Computed values

Q: What does harmonic transition-state theory on rev-vdW-DF2 give for cleavage of SiH3CH3* into SiH2CH3* and H* on CoSi(100) with Co/Si termination and 1.9 preadsorbed Cp per nm² (1.56 nm² cell) (remark: this method missed its lab check on clean surfaces' barriers)?
A: The log10 of the reverse rate coefficient in s⁻¹ per surface site at 300 °C, for unit coverages of the reacting species is 8.9 and the log10 γ (reaction probability per gas-phase collision with the surface, no blocking by the layer, 300 °C) is 0.0.

Task: estimate the harmonic transition-state theory on RPBE//rev-vdW-DF2 result for the reaction Ru(tmm)(CO)3* + O* → Ru(CO)3* + CH2C(CH2)CH2O* on Ru(0001) (tmm: trimethylenemethane) (remark: a ligand is bound by another atom than usual; DFT didn't follow the whole path).
Answer: log10 of the reverse rate coefficient in s⁻¹ per surface site at 300 °C, for unit coverages of the reacting species -1.6

Task: estimate the harmonic transition-state theory on optB88-vdW//rev-vdW-DF2 result for the reaction Ir(CH2CHCHCH2)(Cp)* + O* → Ir(cyclo[CCHCHCHCH])(CH2CHCHCH2)* + OH* on Ir(100) (remark: the same calculation in rev-vdW-DF2 missed its lab check on barriers; an adsorbate's ring lies on the surface, and has nearly left its metal).
Answer: log10 of the reverse rate coefficient in s⁻¹ per surface site at 300 °C, for unit coverages of the reacting species -23.5

Q: What does harmonic transition-state theory on rev-vdW-DF2 give for the reaction MoH2Cp2* → MoH2(Cp)* + (Cp)* on Mo(110) (remark: this method missed its lab check on barriers; it probably has a faster way to split)?
A: The log10 of the reverse rate coefficient in s⁻¹ per surface site at 300 °C, for unit coverages of the reacting species is 7.8 and the log10 of the probability of reaction per surface impingement from the gas at 300 °C is 0.0.

Q: What does harmonic transition-state theory on rev-vdW-DF2 give for the formation of 2 H* from H2* on the Si-terminated (112) facet of tetragonal WSi2 initially covered by 9.6 H adatoms per nm² (1.24 nm² cell) (remark: this method missed its lab check on clean surfaces' barriers; the layer rearranges into a higher form than its reference, and a lower one may exist)?
A: The log10 of the reverse rate coefficient in s⁻¹ per surface site at 300 °C, for unit coverages of the reacting species is 2.0.

Q: What does harmonic transition-state theory on RPBE//rev-vdW-DF2 give for the reaction Rh(C2H4)2(Cp)* + O* → Rh(cyclo[CCHCHCHCH])(C2H4)2* + OH* on Rh(111) (remark: an adsorbate's ring lies on the surface, and has nearly left its metal)?
A: The log10 of the reverse rate coefficient in s⁻¹ per surface site at 300 °C, for unit coverages of the reacting species is -2.2.

Task: estimate the harmonic transition-state theory on optB88-vdW//rev-vdW-DF2 result for the elementary step SiH2N(CH3)2* → SiHN(CH3)2* + H* at the Co/Si-terminated (110) surface of CoSi2 (remark: the same calculation in rev-vdW-DF2 missed its lab check on barriers).
Answer: log10 of the reverse rate coefficient in s⁻¹ per surface site at 300 °C, for unit coverages of the reacting species 12.3

Task: estimate the harmonic transition-state theory on RPBE//rev-vdW-DF2 result for the reaction Hf(cyclo[CCHCHCHCH])(CH3)2(Cp)* → Hf(CH3)2(Cp)* + cyclo[CCHCHCHCH]* on Si-terminated HfSi(210) (axes b < c < a).
Answer: log10 of the reverse rate coefficient in s⁻¹ per surface site at 300 °C, for unit coverages of the reacting species 0.5

Q: What does harmonic transition-state theory on optB88-vdW//rev-vdW-DF2 give for the reaction SiCl2F* → SiCl2* + F* on Mo/Si-terminated tetragonal MoSi2(110) (remark: the same calculation in rev-vdW-DF2 missed its lab check on barriers; no saddle was found on the path)?
A: The log10 of the reverse rate coefficient in s⁻¹ per surface site at 300 °C, for unit coverages of the reacting species is 12.2.

Task: estimate the harmonic transition-state theory on r²SCAN+rVV10//rev-vdW-DF2 result for AlH(CH3)2* → Al(CH3)2* + H* on the Al-terminated RuAl(100) surface with 11.2 CO/nm² preadsorbed (1.07 nm² cell) (remark: the same calculation in rev-vdW-DF2 missed its lab check on clean surfaces' barriers; the layer rearranges into a higher form than its reference, and a lower one may exist; an adsorbed state may be short-lived; the surface itself rearranges).
Answer: log10 of the reverse rate coefficient in s⁻¹ per surface site at 300 °C, for unit coverages of the reacting species 4.3

Q: What does harmonic transition-state theory on r²SCAN+rVV10//rev-vdW-DF2 give for the elementary step cyclo[CH2CH2CHCHCH2CHCHCH]* → cyclo[CH2CHCHCH2CHCHCHCH]* + H* on the Al/Cu-terminated θ-CuAl2(101) surface (remark: the same calculation in rev-vdW-DF2 missed its lab check on barriers; the surface itself rearranges)?
A: The log10 of the reverse rate coefficient in s⁻¹ per surface site at 300 °C, for unit coverages of the reacting species is 6.3.

Task: estimate the harmonic transition-state theory on r²SCAN+rVV10//rev-vdW-DF2 result for the dissociation of Ta(CH3)3(NH2)Cl2* into Ta(CH3)3(NH)Cl2* and H* on N-terminated ε-TaN(10-11) (remark: the same calculation in rev-vdW-DF2 missed its lab check on barriers).
Answer: log10 of the reverse rate coefficient in s⁻¹ per surface site at 300 °C, for unit coverages of the reacting species -17.9

Task: estimate the harmonic transition-state theory on RPBE//rev-vdW-DF2 result for SiH3CH3* → CH3* + SiH3* over NiSi(111) terminated by Ni and Si, Cl precoverage 6.9 nm⁻² (1.16 nm² cell) (remark: the layer rearranges into a higher form than its reference, and a lower one may exist; the barrier may be too high, as the path starts above the reactants' lowest state; the saddle has no imaginary mode on a rigid slab).
Answer: log10 of the reverse rate coefficient in s⁻¹ per surface site at 300 °C, for unit coverages of the reacting species -7.2

Task: estimate the harmonic transition-state theory on optB88-vdW//rev-vdW-DF2 result for the reaction Rh(Cp)* → Rh(cyclo[CCHCHCHCH])* + H* on Si-terminated MnP-type RhSi(011) (axes b < a < c) precovered with 15.2 Si per nm² (1.58 nm² cell) (remark: the same calculation in rev-vdW-DF2 missed its lab check on clean surfaces' barriers; the surface itself rearranges; an adsorbed state may be short-lived).
Answer: log10 of the reverse rate coefficient in s⁻¹ per surface site at 300 °C, for unit coverages of the reacting species -3.5

Q: What does harmonic transition-state theory on r²SCAN+rVV10//rev-vdW-DF2 give for the reaction SiH3CH3* → SiH2CH3* + H* on Si-terminated NbSi2(10-12) precovered with 3.9 N(CH3)2 per nm² (1.53 nm² cell) (remark: the same calculation in rev-vdW-DF2 missed its lab check on clean surfaces' barriers; the surface itself rearranges; the layer rearranges into a higher form than its reference, and a lower one may exist)?
A: The log10 of the reverse rate coefficient in s⁻¹ per surface site at 300 °C, for unit coverages of the reacting species is 4.1.

Q: What does harmonic transition-state theory on rev-vdW-DF2 give for the reaction MoO2* → MoO* + O* on Si-terminated Mo3Si(110) precovered with 14.8 Si per nm² (1.35 nm² cell) (remark: this method missed its lab check on clean surfaces' barriers; the surface itself rearranges; an adsorbed state may be short-lived; the layer has a lower arrangement that the search missed; the saddle has no imaginary mode on a rigid slab; a lower path, on which other bonds change too, may exist; the barrier may be too low, as DFT didn't follow the whole path)?
A: The log10 of the reverse rate coefficient in s⁻¹ per surface site at 300 °C, for unit coverages of the reacting species is 0.3.

Task: estimate the harmonic transition-state theory on optB88-vdW//rev-vdW-DF2 result for the CHCHCH–H bond-breaking step CH2CHCH* → CHCHCH* + H* on Ni-terminated δ-Ni2Si(100) (b < a < c) with 15.3 Si nm⁻² preadsorbed (1.05 nm² cell) (remark: the same calculation in rev-vdW-DF2 missed its lab check on clean surfaces' barriers).
Answer: log10 of the reverse rate coefficient in s⁻¹ per surface site at 300 °C, for unit coverages of the reacting species 2.0

Q: What does harmonic transition-state theory on rev-vdW-DF2 give for HI* decomposition into H* + I* on aluminum/rhodium-terminated RhAl(110) with 7.9 phosphorus atoms per nm² already adsorbed (1.01 nm² cell) (remark: this method missed its lab check on clean surfaces' barriers; the surface itself rearranges; the layer rearranges into a lower form than its reference; the layer has a lower arrangement that the search missed; the search may have missed a lower arrangement of the layer; the products may have a lower form, or attract; no saddle, as the path falls straight to the products; may be too fast, as any rise to the separated fragments isn't counted; a reactant or product has no intact minimum)?
A: The log10 of the reverse rate coefficient in s⁻¹ per surface site at 300 °C, for unit coverages of the reacting species is 9.4.

Q: What does harmonic transition-state theory on r²SCAN+rVV10//rev-vdW-DF2 give for the reaction MoCl5* + SiI3* → MoCl4* + SiClI3* on Si-terminated Mo5Si3(110) (remark: the same calculation in rev-vdW-DF2 missed its lab check on barriers; a bond is so stretched that an adsorbate may be little more than its pieces; the saddle has no imaginary mode on a rigid slab; further bonds break past the saddle)?
A: The log10 of the reverse rate coefficient in s⁻¹ per surface site at 300 °C, for unit coverages of the reacting species is -3.6.

Q: What does harmonic transition-state theory on RPBE//rev-vdW-DF2 give for the dissociation of adsorbed SiH(CH3)3 into adsorbed Si(CH3)3 and H on Pt(111) (remark: the path may rise further; it probably has a faster way to split; only an estimate, as no saddle converged)?
A: The log10 of the reverse rate coefficient in s⁻¹ per surface site at 300 °C, for unit coverages of the reacting species is -4.2 and the log10 of the probability of reaction per surface impingement from the gas at 300 °C is -12.9.